Q: What does kinetic Monte Carlo on PET-MAD (a learned potential) give for oxygen on Ru(0001), after 300 L of O2 at 600 K?
A: The oxygen coverage is 0.85 ML.

Task: estimate the kinetic Monte Carlo on the mean of r2SCAN and BEEF-vdW result for oxygen on W(110), after 1 L of O2 at 350 K.
Answer: oxygen coverage 0.13 ML

Task: estimate the kinetic Monte Carlo on BEEF-vdW (Quantum ESPRESSO) result for oxygen adsorbed on Zr(0001) after dosing 3 L O₂ at 300 K.
Answer: oxygen coverage 0.57 ML

Q: What does kinetic Monte Carlo on PET-MAD (a learned potential) give for oxygen adsorbed on Pd(111) after dosing 30 L O₂ at 400 K?
A: The oxygen coverage is 0.62 ML.

Task: estimate the kinetic Monte Carlo on r2SCAN (VASP) result for the oxygen left on a one-atom-thick rhodium overlayer on the (111) face of iridium by an exposure of 50 L to O₂ at 450 K.
Answer: oxygen coverage 0.44 ML